Calculated properties

monoclinic SnTl2S3 in P21/m, monoclinic
functional: DFT-r2SCAN
magnetic moment per atom: 0.0 μB per atom

cubic InAgPdGd in F-43m, cubic
functional: DFT-r2SCAN
magnetic moment per atom: 0.0 μB per atom

rhombohedral NbTa2UC4 in R-3m, rhombohedral
functional: DFT-r2SCAN
remark: the magnetic order is undecided
magnetic moment per atom: 0.2 μB per atom

L12 NbCo3 in Pm-3m
functional: DFT-r2SCAN
magnetic moment per atom: 0.4 μB per atom
measured: NbCo3 (C15, Fd-3m): saturation moment per atom 0.128 μB

tetragonal NbScGe in P4/nmm, tetragonal
functional: DFT-r2SCAN
remark: the magnetic order is undecided
magnetic moment per atom: 0.2 μB per atom

cubic PdCs2Cl6 in Fm-3m, cubic
functional: r²SCAN+rVV10
magnetic moment per atom: 0.0 μB per atom

trigonal ScAgP2S6 in P-31c, trigonal
functional: DFT-PBE
magnetic moment per atom: 0.0 μB per atom

orthorhombic MnBeSr2N4 in Cmc21, orthorhombic
functional: DFT-r2SCAN
magnetic moment per atom: 0.0 μB per atom